HSE06 with spin-orbit coupling gives Ge1 S1 Sn1 Te1 [R3m, no. 160] a single-axis share of the spin texture at the conduction band minimum in HSE06 of 61 %, a HSE06 spin-splitting energy ΔE at the CBM of 34 meV, an energy gap E$_g$ from the HSE06 hybrid functional with spin–orbit interaction of 0.48 eV, a single-axis spin fraction at the valence band edge in HSE06 of 50 %, a spin splitting at the top of the valence band with the HSE06 hybrid functional of 275 meV and a VBM k-linear spin-splitting strength (HSE06+SOC) of 1.71 eV Å. r2SCAN predicts that PbRh2O4 [P21/m] has a bulk modulus B of 133 GPa. PBEsol predicts that C6 Hf4 Ta5 [Cm, no. 8] has a bulk modulus B of 242 GPa. Boltzmann equation in the hybrid HSE06, with Zn's mass set to 184 gives ZnMnSe2 [I-42d] (temperature: 300, mass of: Zn, mass: 184.0) an average fractional linewidth Γ/ω at T = 300 K from the HSE06 phonon BTE with a fictitious mass for one atomic species of 1.69 %, a relative coherence contribution to the lattice thermal conductivity at 300 K (BTE, HSE06, mass of one element modified) of 1.25 %, a relative contribution of four-phonon processes to the scattering of heat-carrying modes at 300 K, from the HSE06 Boltzmann transport equation with the atomic mass of one element modified of 15.9 % and a phonon mean free path at 50% cumulative lattice thermal conductivity at 300 K (BTE, HSE06, one element's mass changed) of 415.4 nm.